## F/a-Al2O3 at 7.2 F atoms nm⁻², Cl atom (bonded to Ti, and to Al of the surface; Cl-Ti 2.37 Å, Cl-surface Al 2.51 Å) of intact adsorbed TiCl4, coverage 0.90 per nm²
r2SCAN ΔSCF on r2SCAN+rVV10 geometries results
remark: not checked against measurements; one small patch, and a learned potential made the glass; the surface is metastable, as it has a lower form; partly dissociated, with a bond stretched by over 18%; a bond of the surface opens
core-level Cl 2p3/2 binding-energy shift (relative to Cl bonded to Ti in gaseous TiCl4): -0.92 eV
initial-state part of the Cl 2p3/2 shift (relative to Cl bonded to Ti in gaseous TiCl4): -0.11 eV
final-state (screening) part of the Cl 2p3/2 shift (relative to Cl bonded to Ti in gaseous TiCl4): -0.81 eV